Compound, Space group, Theory, "E_mix (ref. InGa5N6 and InAl5N6, both R3) [meV/atom]"
InAl3Ga2N6, P1, PET-MAD-S 1.6+D3(BJ) (machine-learned potential), 3.573